Calculated properties

Calculations on In2BiTe3 [P-3m1] with PBE (remark: doubtful: it includes the strain energy of another functional's geometry) yield an E_form of -0.3 eV per atom.

With r²SCAN+SOC, we obtain for NaBaP [P-62m] an E_form of -1.0 eV per atom.